An O atom (bonded to 2 In and 2 Ga at 1.89 to 2.30 Å) in amorphous InGaZnO4 of low density (5.53 g/cm³) (defect-free, quenched sample 7) was studied in DFT-r2SCAN (remark: such values missed their lab check; a learned potential made the glass), where its quadrupole coupling C_Q of ¹⁷O equals 3.23 MHz and its field-gradient asymmetry η equals 0.37.